Computed values

With SevenNet-0 (machine-learned potential), we obtain for La2ScAlO6 [R-3] (+0.8% biaxial strain in the (0001) plane) an E(ε) − E(0) of 1.640 meV per atom and a mean biaxial stress (tension positive) of 2.653 GPa. Calculations on Nb2AsP [Cm] (under uniaxial strain of +0.8% in the [100] direction) with PET-OMAD-S (machine-learned potential) yield an E(ε) − E(0) of 0.551 meV per atom and a tension-positive uniaxial stress of 1.294 GPa.